Formula	Symmetry	Method	Remark	Highest Γ-point phonon frequency [cm^-1]
Ti3Fe2Ga	P4/mmm	MACE-MPA-0 (machine-learned potential)	without LO-TO splitting	306